DFT results

rev-vdW-DF2 gives AlH2(iPr-amd) adsorbed on Al-terminated Ni2Al3(10-11) (iPr-amd: N,N'-diisopropylacetamidinate) a d_Al–N of the adsorbed species of 1.92 Å, a maximum C–N bond distance in the adsorbate of 1.58 Å and a maximum Al–H bond distance in the adsorbate of 1.64 Å.
HSE06-D3//r2SCAN+rVV10 gives SiH3(NiPr2) on hydroxylated β-Ga2O3(010) with 5.8 μ1-OH and 5.8 bridging OH per nm² (molecularly adsorbed at 0.73 per nm²) (remark: not checked against measurements) an adsorption energy (negative if bound) of -0.90 eV.
r2SCAN with a full core hole gives an O atom (neighbours In at 2.08 Å (which has 6 O), In at 2.15 Å (6 O), In at 2.17 Å (6 O), In at 2.59 Å (6 O)) in amorphous oxide of In and Zn in the atomic ratio 1:1 (melt-quench model no. 5, without defects, 1 eV smearing, energy calibration from the experimental ZnO peak position) (remark: not checked against measurements; a learned potential made the glass) an O K-edge absorption cross section at the 1st of 4 peaks of 0.80 Mb, a peak absorption cross section at the oxygen K edge (2nd peak out of 4) of 0.93 Mb, an oxygen K-edge X-ray absorption cross section at peak 3 of 4 of 0.32 Mb and an O K-edge absorption cross section at the 4th of 4 peaks of 0.34 Mb.
RPBE at r2SCAN's lattice predicts that the H–F complex (H_{i}–F_{O}) in zircon-type ZrSiO4 (charge 0, C1 symmetry, local vibrational mode: the 2nd highest of 4, a bend or wag of H across its bond to Si) has a harmonic frequency of 1339 cm^-1.